Calculated properties

Crystal & Space group & System & Functional & Remark & Near-Fermi-level density of states (DOS, window half-width ≈ 0.2 eV) [states/eV per atom] \\
\hline
SnNiY & P-62m, #189 & (10-10) face, film thickness 6.2 Å & r2SCAN meta-GGA & - & 0.730 \\
CuScMg$_{2}$ & I4/mmm, #139 & (100) face, film thickness 11.1 Å & DFT (PBEsol) & doubtful & 0.685 \\
Sn$_{10}$Au$_{4}$Ni & R-3m, #166 & (10-11) face, film thickness 7.9 Å & WC & - & 0.464 \\
HfAg3 & P4/nmm & (100) surface, 9.6 Å film & r2SCAN+rVV10+SOC & - & 0.424 \\